DFT results

crystal & symmetry & case & functional & remark & result \\
\hline
hydroxylated monoclinic HfO$_2$($\bar{1}$11) slab carrying 2.3 bridging and 2.3 terminal OH groups per square nanometer & - & band of the antisymmetric Mo-C stretch of C bonded to Mo and O (the lower in wavenumber of 2 such; 2 modes per cell) at the reacting site after the step Mo(CO)6 → Mo(CO)5* + CO, 1.3 nm² cell & rev-vdW-DF2 & not checked against measurements; the product may have lower forms & infrared intensity (per cell, field normal to the surface) 1.2 km/mol \\
α-quartz SiO$_2$ & P3$_2$21, No. 154 & zirconium-hafnium pair ($\mathrm{Zr_{Si}}$–$\mathrm{Hf_{Si}}$), charge +1, spin 1/2, about C1 symmetry, nucleus: Si with 4 O at 1.61 Å, 4.21 Å from the atom with the most spin & DD-PBE0 on HSE06 geometries & the isotropic part lacks core polarization & isotropic ²⁹Si hyperfine coupling a -0.71 MHz; axial ²⁹Si hyperfine coupling b (A∥ = a + 2b) -0.24 MHz \\